{"compound": "amorphous InGaZnO₄ bearing 6.9 OH groups per square nanometer", "system": "surface O atom (bonded to H and In, and to Al of the adsorbate; 0.2 Å above the adsorbate-free surface's top heavy atom) beside intact adsorbed AlMe2Cl, adsorbate coverage of 0.86 per nm²", "method": "r2SCAN on r2SCAN+rVV10 geometries", "remark": "one small patch, and a learned potential made the glass; the surface is metastable, as it has a lower form; a bond of the surface opens", "ground-state Bader charge of O [e]": -1.44, "net Bader charge of the core-ionized oxygen atom, core-hole charge included [e]": -1.04}
{"compound": "m-HfO₂", "system": "S atom occupying an O lattice site (S_{O}), charge state 0, at the O site coordinated by 3 Hf at 2.04–2.14 Å", "method": "r²SCAN", "Bader charge of one O atom 2.9 Å from the defect center [e]": -1.30, "average net Bader charge of 3 oxygen atoms at a distance of 3.0 Å from the defect centre [e]": -1.35, "Bader charge of one Hf atom 3.0 Å from the defect center [e]": 2.64, "Bader charge of one O atom 3.1 Å from the defect center [e]": -1.29, "Bader charge of one Hf atom 3.2 Å from the defect center [e]": 2.66, "Bader charge of one O atom 3.3 Å from the defect center [e]": -1.30}
{"compound": "dried amorphous SiO2, with strained, exposed Si and 1.4 free OH per nm²", "system": "surface O atom (bonded to 3 Si; 3.7 Å below the adsorbate-free surface's top heavy atom) beside reacted SiHCl3 (split into Cl3Si (on O) and H (on Si)), coverage 0.69 per nm²", "method": "r2SCAN on r2SCAN+rVV10 geometries", "remark": "one small patch, and a learned potential made the glass; the surface is metastable, as it has a lower form; other products may be lower", "ground-state Bader charge of O [e]": -1.66, "net Bader charge of the core-ionized oxygen atom, core-hole charge included [e]": -0.98}
{"compound": "hafnium zirconium oxide (HfZrO₄)", "space_group": "Pc", "system": "pair made of a C atom occupying an O lattice site and a F atom occupying an O lattice site (C_{O}–F_{O}), polar orthorhombic phase, Hf and Zr in alternate (001) planes, charge +1, on the O site with 2 Zr at 2.04 to 2.16 Å and 1 Hf at 2.13 Å and the O site with 2 Hf at 2.04 to 2.13 Å and 1 Zr at 2.17 Å", "method": "r²SCAN", "Bader charge of one O atom 4.0 Å from the defect center [e]": -1.30, "Bader charge of one O atom 5.0 Å from the defect center [e]": -1.33, "Bader charge of one O atom 5.6 Å from the defect center [e]": -1.32}
{"compound": "beta-Ga₂O₃", "system": "Au atom occupying a Ga lattice site (Au_{Ga}), charge state 0, at the Ga site coordinated by 6 O at 1.94–2.07 Å", "method": "r²SCAN", "average net Bader charge of 3 oxygen atoms at a distance of 2.0 Å from the defect centre [e]": -1.13, "Bader charge of one O atom 2.1 Å from the defect center [e]": -1.15, "average net Bader charge of 2 oxygen atoms at a distance of 2.5 Å from the defect centre [e]": -1.28, "average net Bader charge of 3 gallium atoms at a distance of 3.1 Å from the defect centre [e]": 1.99, "Bader charge of one Ga atom 3.2 Å from the defect center [e]": 2.00, "average net Bader charge of 2 gallium atoms at a distance of 3.3 Å from the defect centre [e]": 1.91}
{"compound": "clean InP(110)", "system": "O atom (bonded to H and C, and to In of the surface) of intact adsorbed EtOH, adsorbate coverage of 0.68 per nm²", "method": "r2SCAN on r2SCAN+rVV10 geometries", "ground-state Bader charge of O [e]": -1.22, "net Bader charge of the core-ionized oxygen atom, core-hole charge included [e]": -0.77, "increase in the adsorbate's Bader electron population with the core hole (an overestimate of the charge transfer)": 0.25}
{"compound": "amorphous SiO2 between TiN(001) electrodes with 1.7 more O per nm²", "system": "O atom (bonded to 2 Si at 1.71 Å and 1 Ti at 2.19 Å; 2.1 Å into the amorphous SiO2 from the electrode's outer plane) in a stack", "method": "r²SCAN", "remark": "one small model of the interface", "ground-state Bader charge of O [e]": -1.66, "screening charge (electrons gained) on the core-hole atom in bands within roughly 1 eV of EF": 0.00}
{"compound": "cubic Y2O3", "space_group": "Ia-3", "system": "N on O's site next to a vacancy of O, charge -1", "method": "r²SCAN", "remark": "leaves out electrons in basins with no nucleus", "Bader charge of one O atom 3.3 Å from the defect center [e]": -1.49, "Bader charge of one Y atom 3.4 Å from the defect center [e]": 1.90, "Bader charge of one Y atom 3.5 Å from the defect center [e]": 2.15, "Bader charge of one O atom 3.8 Å from the defect center [e]": -1.46, "average net Bader charge of 2 oxygen atoms at a distance of 3.9 Å from the defect centre [e]": -1.48, "average net Bader charge of 2 oxygen atoms at a distance of 4.4 Å from the defect centre [e]": -1.48}
{"compound": "monoclinic ZrO₂", "system": "pair made of an Al atom occupying a Zr lattice site and H at an interstitial site (Al_{Zr}–Hᵢ), charge 0, atom: O with 3 Zr at 2.06 to 2.13 Å, 2.9 Å from the defect", "method": "r²SCAN", "ground-state Bader charge of O [e]": -1.29, "O Bader charge variation ΔQ with respect to the perfect lattice [e]": 0.07}
{"compound": "bare Mo(110) surface", "system": "O atom (bonded to H, and to 3 Mo of the surface) of intact adsorbed OH, adsorbate coverage of 0.89 per nm²", "method": "r2SCAN on r2SCAN+rVV10 geometries", "ground-state Bader charge of O [e]": -1.33, "net Bader charge of the core-ionized oxygen atom, core-hole charge included [e]": -0.94, "increase in the adsorbate's Bader electron population with the core hole (an overestimate of the charge transfer)": 0.45}
{"compound": "pristine (0001) facet of α-phase Al₂O₃", "system": "surface O atom (bonded to 2 Al, and to Si of the adsorbate; 0.1 Å above the adsorbate-free surface's top heavy atom) beside reacted SiH2Cl2 (split into SiH2 (on O) and 2 × Cl (on Al)), adsorbate coverage of 0.73 per nm²", "method": "r2SCAN on r2SCAN+rVV10 geometries", "remark": "other products may be lower", "ground-state Bader charge of O [e]": -1.68, "net Bader charge of the core-ionized oxygen atom, core-hole charge included [e]": -0.97}
{"compound": "bixbyite In2O3", "space_group": "Ia-3", "system": "vanadium (V, which isn't a vacancy) on In's site, charge +2, on the In site with 6 O at 2.13 to 2.23 Å, atom: O with 1 V at 1.80 Å and 3 In at 2.36 to 2.38 Å, 1.8 Å from the defect", "method": "r²SCAN", "ground-state Bader charge of O [e]": -1.14, "O Bader charge variation ΔQ with respect to the perfect lattice [e]": 0.15}
{"compound": "anatase TiO₂", "system": "O vacancy (V_{O}), in the q = +2 charge state", "method": "r²SCAN", "Bader charge of one O atom 4.3 Å from the defect center [e]": -1.17, "average net Bader charge of 2 oxygen atoms at a distance of 4.9 Å from the defect centre [e]": -1.12, "Bader charge of one Ti atom 5.0 Å from the defect center [e]": 2.32}
{"compound": "bare Rh(111)", "system": "O atom (in C4MoO4; bonded to C; O-C 1.14 Å; one of 2 alike) of reacted Mo(CO)6 (split into C4MoO4 (on Rh) and 2 × CO (on Rh)), coverage 1.01 per nm²", "method": "r2SCAN on r2SCAN+rVV10 geometries", "remark": "other products may be lower; a charge-transfer final state, so the main line may lie higher", "net Bader charge of the core-ionized oxygen atom, core-hole charge included [e]": -0.72, "increase in the adsorbate's Bader electron population with the core hole (an overestimate of the charge transfer)": 0.90}
{"compound": "rutile SnO₂", "system": "pair made of a Ta atom occupying a Sn lattice site and a Zn atom occupying a Sn lattice site (Ta_{Sn}–Zn_{Sn}), in the q = -1 charge state", "method": "r²SCAN", "average net Bader charge of 2 oxygen atoms at a distance of 1.4 Å from the defect centre [e]": -1.21, "average net Bader charge of 2 oxygen atoms at a distance of 2.5 Å from the defect centre [e]": -1.26, "average net Bader charge of 2 oxygen atoms at a distance of 2.6 Å from the defect centre [e]": -1.28, "average net Bader charge of 2 oxygen atoms at a distance of 3.4 Å from the defect centre [e]": -1.29, "average net Bader charge of 2 oxygen atoms at a distance of 3.5 Å from the defect centre [e]": -1.30, "average net Bader charge of 2 oxygen atoms at a distance of 3.9 Å from the defect centre [e]": -1.29}